First-principles data

Task: estimate the r²SCAN result for Ti6Be2C7 (space group R-3m).
Answer: bulk resistivity at room temperature 12.8 μΩ-cm